[LAK on r2SCAN geometries] InGaZnO4 with an amorphous structure, In atom (neighbours O at 2.15, 2.21, 2.22 and 2.25 Å; H at 2.09 Å; nearest metal Zn at 2.97 Å; 1.85 Å from the defect) with the most spin in its sphere at an O vacancy holding one H (charge 0; as H on metal; the missing O was bonded to 1 In, 1 Ga and 1 Zn; nearest metals In at 1.9 Å, Zn at 2.0 Å, Ga at 2.3 Å, In at 2.8 Å and In at 3.5 Å) (remark: a learned potential made the glass; it may ionize in a larger cell; this form is never the stable one in HSE06): s-projected atomic spin population (PAW sphere) = 0.109 electrons, p spin population ρp inside the atom's PAW sphere = 0.055 electrons, l = 2 spin population in the atom's PAW augmentation sphere = 0.004 electrons